Within r2SCAN, GaAl2P3 (space group Imm2) (at 4 GPa) is found to have a lowest zone-center optical phonon frequency (negative if imaginary) of 119.4 cm^-1, an average κL at room temperature of 50.52 W m⁻¹ K⁻¹ and an average lattice thermal conductivity of the isotopically pure crystal at room temperature of 51.84 W m⁻¹ K⁻¹.
Within HSEsol, KLa2NbO6 (space group C2/m) (+1% biaxial strain in the (001) plane) is found to have a calculated energy gap of 5.23 eV.
TaW₂NbP₄ (space group #187) was studied in r2SCAN, where its theoretical density equals 10.51 g/cm3, its mean distance to the closest neighbouring atom equals 2.480 Å, its length of lattice vector a equals 3.274 Å, its c lattice constant equals 13.02 Å and its ⟨dNN⟩ (Nb site, 6-fold coordination) equals 2.528 Å.
Within LDA, CaIr2O6 (space group P-31m) (on the lattice of BaIr2O6) is found to have an electronic density of states near the Fermi level (within about 0.2 eV) of 0.841 states/eV per atom, a near-EF spin polarization of 64.23 % and a maximum local spin moment of 0.423 μB.
silicon carbide (SiC) (space group #12) (under uniaxial strain of -2.4% in the [100] direction) was studied in OFR2, where its calculated minimum vertical band gap equals 1.045 eV. In experiments on unstrained SiC (3C, F-43m), the smallest direct gap is 6.0 eV (298 K).
MgSn₃O₄ (space group #25) was studied in GW (G0W0 from r²SCAN), where its calculated energy gap equals 1.15 eV.
Within PBEsol, HfRu₂Sb (space group #123) is found to have a lowest zone-center optical phonon frequency (negative if imaginary) of 101.9 cm^-1, a phonon-limited in-plane resistivity ρab at room temperature of 75.06 micro-ohm cm, a 300 K lattice-scattering resistivity along c of 23.93 micro-ohm cm, an e-ph coupling constant of 0.411 and an electron mean free path (EMFP) at room temperature of 4.985 nm.
Within HSE06, MgTiN₂ (space group #166) (pressurized to 3 GPa) is found to have a length of lattice vector a of 2.986 Å, a c lattice constant of 14.83 Å, a theoretical density of 4.361 g/cm3, a mean distance to the closest neighbouring atom of 2.092 Å, a shortest center-to-vertex distance in the N coordination polyhedron of 2.062 Å and a distance from N to its farthest first-shell neighbor of 2.183 Å.
WMoIrCo (space group #47) was studied in optPBE-vdW, where its lowest zone-center optical phonon frequency (negative if imaginary) equals 115.0 cm^-1.
zinc-blende Si₀.₅Ge₀.₅ (+2.25% strain along the [110] axis, no transverse cell relaxation) was studied in GFN1-xTB (tight binding), where its lowest zone-center optical phonon frequency (negative if imaginary) equals 311.8 cm^-1.
TaS₄ (space group #124) was studied in PBEsol, where its volume per atom equals 18.3 Å^3/atom.
YPd₆Zn (space group #123) was studied in MACE-MPA-0 (machine-learned potential), where its Hill shear modulus equals 36.48 GPa, its Young's modulus (Voigt–Reuss–Hill average) equals 99.37 GPa, its single-crystal elastic constant C11 equals 155.6 GPa, its single-crystal elastic constant C12 equals 97.85 GPa, its single-crystal elastic constant C13 equals 108.7 GPa and its single-crystal elastic constant C33 equals 138.3 GPa.